Crystal & Space group & Case & Functional & Remark & Result \\
\hline
monoclinic ZrO2 & P21/c & La on Zr's site next to Y on Zr's site, charge 0 & r2SCAN & such values missed their lab check & O 1s BE shift vs. defect-free bulk in the initial-state approximation (single atom 3.2 Å from the defect centre, higher-valued of 2 environments at this distance) -0.11 eV; initial-state O 1s BE shift vs. pristine bulk (one atom, 3.4 Å from defect center) 0.04 eV; initial-state O 1s BE shift vs. pristine bulk (one atom, 3.6 Å from defect center) -0.09 eV; O 1s binding energy shift from the defect-free crystal in the initial-state approximation, for one atom 4.0 Å from the defect centre (lower value of 2 site types at this distance) -0.22 eV; O 1s BE shift vs. defect-free bulk in the initial-state approximation (single atom 4.0 Å from the defect centre, higher-valued of 2 environments at this distance) 0.10 eV; initial-state O 1s BE shift vs. pristine bulk (one atom, 4.4 Å from defect center) -0.25 eV \\
monoclinic HfO2 & P21/c & Ca on Hf's site next to interstitial H, charge -1 & r2SCAN & such values missed their lab check & O 1s binding energy shift from the defect-free crystal in the initial-state approximation, for one atom 3.2 Å from the defect centre (lower value of 2 site types at this distance) -0.49 eV; initial-state ΔE_B(O 1s) w.r.t. perfect crystal (avg. of 2 atoms at r = 3.2 Å from defect center, higher-valued of 2 site types at this r) -0.13 eV; initial-state O 1s BE shift vs. pristine bulk (one atom, 3.5 Å from defect center) -0.11 eV \\